Computed values

Within PBEsol, Sr3AsFBr2 (space group P4/mmm) is found to have a C13 of 8.09 GPa, a C33 of 78.86 GPa, a C44 of 14.13 GPa, a VRH Poisson's ratio of 0.238, an isotropic aggregate VP of 4.019 km s⁻¹ and a transverse elastic wave velocity in the polycrystal of 2.357 km s⁻¹.

Sc3AlN4 (space group Pm-3m) (at 10 GPa) was studied in GW (G₀W₀@HSE06), where its theoretical band gap Eg equals 1.7 eV.

MgTi5 (space group P-6m2) (at 10 GPa) was studied in r2SCAN (remark: without LO-TO splitting), where its highest optical phonon frequency at Γ equals 322 cm⁻¹.

PbSnSSe (space group R3m, no. 160) ((0001) plane strained biaxially by +2.4%) was studied in r2SCAN, where its cell parameter a equals 4.338 angstrom, its c-axis lattice parameter equals 40.57 angstrom, its density ρ equals 6.585 g/cm³, its mean nearest-neighbour (NN) spacing equals 3.002 angstrom, its shortest bond length from Se to its first coordination sphere equals 3.024 angstrom and its largest Se–ligand distance in the first coordination shell equals 3.097 angstrom.

Within vdW-DF3-opt1, ordered In0.6Al0.4As (space group R3m, no. 160) (uniaxial strain ∥ [0001]: +4.5%, transverse dimensions constant) is found to have a theoretical band gap Eg of 0.0 eV.

Y2Sc2Ge2N (space group I4/mmm, no. 139) was studied in PBEsol (remark: without LO-TO splitting), where its highest optical phonon frequency at Γ equals 539 cm⁻¹.

Si2TeS3 (space group C2) was studied in PBEsol, where its directionally averaged hole effective mass (harmonic mean) equals 1.251 m₀, its polycrystalline shear modulus in the Voigt-Reuss-Hill approximation equals 16.20 GPa, its polycrystalline Young's modulus (Hill) equals 39.60 GPa, its highest Γ-point phonon frequency of the simulation cell equals 518.7 cm⁻¹, its energy of mixing ΔE_mix (reference states: SiS2 and SiTe2, both in space group I-42d) equals 26.71 meV per atom and its VRH Poisson's ratio equals 0.222.

Within SCAN, Rb2AuF (space group R-3m, no. 166) is found to have a theoretical smallest direct gap of 3.043 eV.

Within PET-OMAD-S (machine-learned potential), ordered Hf0.75Ti0.25S2 (space group R-3m, no. 166) is found to have a B0 of 45 GPa.

Within HSE06, TaRuNiZn (space group F-43m, no. 216) is found to have a lowest optical phonon frequency at Γ (imaginary shown as negative) of 171.4 cm⁻¹.

Within HISS, B33 HfPt is found to have a theoretical band gap Eg of 0.0 eV.

Within HSE06, Mn3V2O8 (space group P-1) (on the lattice of Zn3V2O8) is found to have a theoretical band gap Eg of 2.3 eV.